DFT results

Compound; Case; Method; Remark; Shortest In-Ir distance from the solute [Å]; Bader charge of the In solute [e]; Hirshfeld magnetic moment of the In solute [μB]; Voronoi volume of the In solute [Å³]
In at the coincidence interface of Ir(111) with Ti-terminated TiN(111); most stable site, one solute atom per 1.02 nm², matched at 16:13 surface cells, rotated by 13.9°, TiN strained by 0.8% and 0.8%; r2SCAN meta-GGA; an idealized interface, with no sites tried inside the TiN; 2.75; 0.98; 0.00; 15.6